Calculated properties

zircon-type ZrSiO4, (N_O + Al_Si) complex, charge +3, spin 1/2, about C1 symmetry, nucleus: O with 1 Si at 1.63 Å and 2 Zr at 2.16 to 2.23 Å, 3.17 Å from the atom with the most spin
functional: HSE06
¹⁷O Fermi contact term: -1.26 MHz
¹⁷O dipolar hyperfine coupling T (A∥ = a_iso + 2T): -0.96 MHz
¹⁷O quadrupole coupling constant: -2.40 MHz
ηQ: 0.71
Voronoi atomic spin population ρ: 0.005 electrons
PAW-sphere p spin population of the atom: 0.004 electrons

2H-molybdenum(IV) sulfide, Mn_Mo
functional: HSE06
remark: less sure for a partly filled d or f shell; this method missed its lab check
trap depth Ec − Et (0/1-): 0.68 eV

hexagonal molybdenum monocarbide [No. 187], interstitial fluorine diffusion, along the migration path, F displaces a host C atom and occupies its site
functional: r²SCAN
remark: not checked against measurements
3D migration energy barrier Em without zero-point correction: 2.69 eV
activation barrier for 3D migration including zero-point vibrational energy: 2.65 eV

wurtzite BeO, stress-free, uniform polarization reversal through the layered hexagonal structure
functional: LDA
Ps along c (ΔP/2): 126.5 μC/cm²

4H-carborundum [No. 186], (Va_Si + S_C) complex, 4H, charge state 0, total spin 1, on the h sites of C and of Si, close to Cs symmetry
functional: r2SCAN on HSE06 geometries
remark: such values missed their lab check; not corrected for spin contamination
ZFS parameter D (spin-spin only): 2014 MHz
magnitude of the zero-field splitting parameter E (spin-spin contribution only): 257 MHz

Bi_i in amorphous W2C, starting positions at the largest voids, after relaxation, mean over sites
functional: PBEsol on r2SCAN geometries
remark: the same calculation in r2SCAN missed its lab check; a learned potential made the glass; an estimate, as the glass settled further at some sites; other atoms move most in some hops; single hops understate the barrier to diffusion
saddle-point energy of the lowest-barrier hop relative to bulk Bi: 5.94 eV

Ir substituting for one Pd atom at a depth of 3.9 Å in Pd(100)
functional: rev-vdW-DF2
remark: this method missed its lab check on pure metals
substitutional formation energy E_form (Ir supplied by solid iridium, Pd removed to solid palladium): 0.32 eV

amorphous HfO2 on amorphous InGaZn4O7, O atom (bonded to 1 Ga at 1.80 Å and 2 Zn at 1.91 to 2.00 Å; 0.8 Å from the defect's centre; 2.6 Å into the amorphous InGaZn4O7 from the interface) at an O vacancy (charge +2; 2.0 Å into the amorphous InGaZn4O7 from the interface) in a stack
functional: HSE06
remark: one small model of the interface; includes a wider rearrangement of the stack; atoms move off their sites
IAO-derived net atomic charge q(O) in the ground state: -1.12 e